Computed values

| formula | space group | method | result |
|---|---|---|---|
| Pd5SnSb | P4/mmm, No. 123 | DFT-r2SCAN | Vzz at the Sn nucleus -2.08 ×10²¹ V/m²; (Vxx − Vyy)/Vzz at the Sn site 0.00; Vzz at the Sb nucleus -3.56 ×10²¹ V/m²; (Vxx − Vyy)/Vzz at the Sb site 0.00; magnitude of e²qQ/h at the Sb site 46.8 MHz; highest nuclear quadrupole resonance frequency of antimony 14.0 MHz |
| AgTa4Te8 | R-3m, No. 166 | r2SCAN+rVV10 | Vzz at the Ag nucleus -0.44 ×10²¹ V/m²; (Vxx − Vyy)/Vzz at the Ag site 0.00 |